When Ti4La2LiNaO12 in I4/mmm, tetragonal is calculated with MACE-MPA-0 (machine-learned potential), the Γ-point frequency of the computational cell's topmost phonon branch is 827.1 cm^-1.